DFT results

compound; space group; system; theory; calculated energy band gap [eV]
Sn2NbSe2S4; #12; biaxially strained by -1.5% in the (001) plane; rVV10; 0.00